Computed values

Co_W-V_Se defect pair in a free-standing 2H-WSe₂ monolayer; hybrid DFT (HSE06) (remark: such sites, shapes and spins missed their lab check); separation between the Co atom and its closest neighbour, Se, for q = -1: 2.25 Å; Bader charge on Co (q = -1): 0.34 e; μ_spin, net, at charge -2: 1 Bohr magnetons; separation between the Co atom and its closest neighbour, Se, for q = -2: 2.24 Å; Bader charge on Co (q = -2): 0.35 e